Calculated properties

reaction RhF6(g) + (CH3)3CNH2(g) → Rh(s) + CH3CCH(g) + HCN(g) + 6 HF(g) | r²SCAN+rVV10//rev-vdW-DF2 (remark: this method missed its lab check, putting depositions too far uphill) | reaction energy (electronic) -1.34 eV | free energy change of the reaction at 200 °C, 1 bar of each gas -6.02 eV | free energy change of the reaction at 300 °C, 1 bar of each gas -6.91 eV | free energy change of the reaction at 400 °C, 1 bar of each gas -7.80 eV
ligand redistribution Co(CH₂CHCH₂)(CO)₃(g) + Si₂H₆(g) → CoH(CO)₃(g) + CH₂CHCH₂SiH₂SiH₃(g) | ωB97X-D3(BJ) | 298 K reaction entropy at 1 bar 43.9 J/(mol K) | ΔZPE of reaction -4.8 kJ mol⁻¹
antiparallel bilayer of Bi2Se3 on InSe in AbbA BaCbA stacking, site letters run upward, cations lowercase and anions uppercase, layers constrained to equal in-plane lattice constants | rev-vdW-DF2 (remark: not checked against measurements) | valence-band maximum (VBM) vs. vacuum above the slab -5.802 eV | CBM vs. vacuum (top surface) -5.101 eV
copper in #225, interstitial-interstitial B–H complex, supercell, N_sites = 108 | PBEsol on rescaled r²SCAN geometries (remark: not checked against measurements; the lone B has another site of nearly the same energy) | maximum binding energy among the configurations examined (attraction positive) 0.011 eV
m-phase HfO₂ with P21/c symmetry, epitaxially strained to the (111) plane of the polar phase at 0% biaxial strain, in its own lowest-energy orientation | r²SCAN+rVV10 (remark: the monoclinic phase is strongly distorted) | average effective coordination number of Hf 6.2 | d_mean(Hf), bond length 2.114 Å | average effective coordination number of O 3.2 | d_mean(O), bond length 2.118 Å
SiGe (F-43m) with 6.25% of the Si atoms replaced by Tl (1.5×10²¹ cm⁻³), ordered alloy, periodically repeated neutral dopants, lattice constants fixed at the undoped r2SCAN values | r²SCAN (remark: the same calculation in HSE06 missed its lab check) | spin-orbit-induced change in the Drude effective mass of the dopant-free host with the same number of holes in rigid bands 5 %
Re3B in Cmcm | r²SCAN with spin–orbit coupling (remark: not checked against measurements; the phonons aren't converged; the lattice has imaginary phonons at 295 K in one or more functionals) | resistivity–mean free path product for transport along a, constant-λ approximation 7.63 ×10⁻¹⁶ Ω m² | resistivity–mean free path product for transport along b, constant-λ approximation 19.2 ×10⁻¹⁶ Ω m² | ρ₀λ product along c (constant mean free path approximation) 9.30 ×10⁻¹⁶ Ω m² | ρλ averaged over directions at constant λ 10.3 ×10⁻¹⁶ Ω m²
protolytic elimination of HCl from CoCl₂ + HI to form CoClI in the gas phase | PBE0-D3(BJ)//ωB97X-D3(BJ) (remark: the same calculation in ωB97M-V missed its lab check on transition metals' reaction enthalpies) | ΔH of reaction at 298 K -18.0 kJ mol⁻¹
pristine Co(0001), reaction [C2H5O]* + MoO2Cl2 → Cl* + [C2H5O]MoO2Cl at a full inhibitor layer of ethanol (bound by EtOH → C2H5O* + ½ H2; 5.4 per nm²), 1.47 nm² periodic slab, gas held at 10 Pa | transition-state theory on r²SCAN+rVV10 (remark: not checked against measurements; from a constrained structure, not a true saddle; the adsorbed precursor is ionized, so this holds only at about one per cell; the top may be a constrained point on the way into the layer; with estimated vibrations) | Arrhenius activation energy of the reaction from the adsorbed state at 400 °C 0.44 eV | log10 of the pre-exponential factor for the reaction from the adsorbed state in s⁻¹ at 400 °C 12.8 | log10 of the forward rate constant from the adsorbed state (s⁻¹) at 400 °C 9.5
Si vacancy near the interface of SiO2 on 4H-SiC(11-20), at a depth of 3.8 Å in the 4H-SiC from interface 2, site bound to 4 C | HSE06 (remark: one site in one model; a metastable level; the defect moves or rebonds away from this site; this method missed its lab check) | +1/-1 CTL referenced to the 4H-SiC VBM 2.06 eV
gas-phase dissociative ionization e⁻ + TiCpH3 → TiH3 + Cp⁺ + 2 e⁻ | CCSD(T)//ωB97X-D3(BJ) (remark: not checked against measurements; some of this molecule's thresholds have a large triples correction) | thermochemical threshold at 0 K 12.66 eV
pair of neutral Co and Ta atoms in vacuum, lowest-lying state found, unrestricted orbitals | scalar-relativistic r²SCAN | expectation value of the S² operator with the atoms 0.7 Å apart 6.00 | expectation value of the S² operator with the atoms 0.8 Å apart 2.19 | expectation value of the S² operator with the atoms 0.9 Å apart 2.18 | expectation value of the S² operator with the atoms 1 Å apart 2.21 | expectation value of the S² operator with the atoms 1.1 Å apart 2.22 | expectation value of the S² operator with the atoms 1.2 Å apart 1.27
InGaZnO4 in P2/m, vacancy of In next to a vacancy of O, Ga and Zn ordered in rows, charge 0, spin 1/2, on the In site with 6 O at a mean 2.19 Å and the O site with 3 In and 1 Zn at a mean 2.12 Å, about Cs symmetry, nucleus: In with 6 O at 2.15 to 2.21 Å, 3.82 Å from the atom with the most spin | DD-PBE0 on HSE06 geometries (remark: the isotropic part lacks core polarization) | Fermi contact hyperfine parameter a of ¹¹⁵In -2.10 MHz | ¹¹⁵In anisotropic HF coupling A_aniso (A∥ = A_iso + 2A_aniso) 0.39 MHz
anatase titanium(IV) oxide, point defect Al(Ti), charge +1, spin 1, about Cs symmetry, nucleus: O with 3 Ti at 1.91 to 2.02 Å, 2.71 Å from the atom with the most spin, mean of 2 alike | r²SCAN on HSE06 geometries (remark: a lower, rearranged state exists; in a test radical the isotropic part was over 25% off the all-electron value) | ¹⁷O isotropic hyperfine coupling constant -7.26 MHz | anisotropic ¹⁷O hyperfine coupling constant b (A∥ = a + 2b) -5.06 MHz
corundum (aluminum(III) oxide), point defect Ge(Al), most favourable atomic arrangement for each defect charge | HSE06 (remark: not checked against measurements) | lowest of the three principal elastic dipole components, charge -1, Fermi level pinned to the VBM (positive = lattice dilation) 9.3 eV | P2 (principal elastic dipole components ordered P1 ≤ P2 ≤ P3, positive = expansive), q = -1, EF = E_VBM 26.0 eV | largest elastic dipole eigenvalue at charge -1, Fermi energy at the valence-band maximum (positive if the lattice expands) 26.0 eV
gallium zinc oxide (amorphous, 5 Ga per 1 Zn), Ga atom (with a share of the trapped electrons; neighbours O at 1.83, 1.88 and 1.98 Å; nearest metal Ga at 2.44 Å; 1.7 Å from the defect) at an O vacancy holding one H (charge -1; as H on metal; the missing O was bonded to 3 Ga; nearest metals Ga at 1.5 Å, Ga at 1.7 Å, Ga at 1.9 Å, Ga at 3.3 Å and Ga at 3.5 Å) | r²SCAN (remark: a learned potential made the glass; metals trap two of the electrons, and in HSE06 such forms are almost never as stable as charge +1) | sphere-projected s population difference for the same atom (defective minus defect-free) 0.08